DFT results

TiPtSn2S8 (space group P2/m, monoclinic) / LDA (remark: doubtful: it includes the strain energy of another functional's geometry) / formation energy from the elements: -0.8 eV atom⁻¹
BaMn2Ge2 (space group I4/mmm, tetragonal), +2% biaxial strain parallel to (001) / PBEsol+DMFT / maximum PM-phase persistent d-shell moment: 2.566 μ_B / maximum equal-time d-shell moment: 3.012 μ_B
Cs2In3I2Br3 (space group C2/m, monoclinic) / SevenNet-0 (machine-learned potential) (remark: doubtful: it relaxed to a cell whose proportions differ from the given one's by over 8%; without LO-TO splitting) / ω_max(Γ): 88 cm-1
delafossite SmCuO2 / PBEsol+SOC / DOS near E_F (about ±0.2 eV): 1.376 states/eV per atom / highest spin moment of any atom: 5.009 μ_B / largest orbital moment magnitude on any atom: 1.800 μ_B
Pt5AuP (space group P4/mmm, tetragonal) / GGA-PBEsol / bulk elastic modulus: 247 GPa
MgHgZn2Te4 (space group Amm2), +1% biaxial strain in the (010) plane / HSE / longest Mg–neighbour distance in the first coordination sphere: 2.801 Å / out-of-plane strain normal to (010): -0.786 %
Mo3Ru2Ni (space group P-6m2) / r²SCAN / mean atomic volume: 14 A^3/atom
Ti2TaAl3 (space group Cmmm, orthorhombic) / AM05 / DOS near E_F (about ±0.2 eV): 0.673 states/eV per atom
RbCo2Se2 (space group I4/mmm, tetragonal), keeping the CsCo2Se2 lattice / PBEsol+DMFT / maximum PM-phase persistent d-shell moment: 0.737 μ_B / maximum equal-time d-shell moment: 1.613 μ_B / quasiparticle mass enhancement: 1.985
InGa3PBi3 (space group Pmm2, orthorhombic) / PET-MAD-S 1.6 (machine-learned potential) (remark: without LO-TO splitting) / ω_max(Γ): 301 cm-1
ordered CuI2Br0.5Cl0.5 (space group Pm, monoclinic) / r²SCAN / calculated bandgap: 0.6 eV
CsKP3 (space group Fmmm) / HSE / calculated direct gap E_g,dir: 1.383 eV